Compound & Space group & Theory & p-type pinning level above the valence band edge [eV] & n-type doping limit (E_CBM − EF) [eV] \\
\hline
wurtzite aluminum arsenide & P63mc & r2SCAN with HSE06 band edges & -0.58 & -0.14 \\
LaAs2P3 & P21/m & r2SCAN with HSE06 band edges & -1.32 & -0.44 \\